With r2SCAN, we obtain for interstitial O near the SiO2/4H-SiC interfaces on both polar faces (model 3) (2.8 Å into the amorphous SiO2 from interface 1, the Si face, (0001), of 4H-SiC against SiO2, bonded to 2 Si at charge 0, bonded to 2 Si at charge -2) (remark: one site in one model; shallow levels aren't counted; the defect moves or rebonds away from this site) a favoured charge state with the Fermi energy at the 4H-SiC VBM of 0.00 e and a lowest-formation-energy charge state at the 4H-SiC conduction band minimum of -2 e. With TASK, we obtain for interstitial H near the interface of Al2O3 on 4H-SiC(0001) (5.1 Å into the 4H-SiC from interface 2, the C face, (000-1), of 4H-SiC against Al2O3, bonded to 1 C + 1 Si at charge +1, bonded to 3 Si at charge -1) (remark: one site in one model; shallow levels aren't counted) a favoured charge state with the Fermi energy at the 4H-SiC VBM of 1 e and a lowest-formation-energy charge state at the 4H-SiC conduction band minimum of -1 e.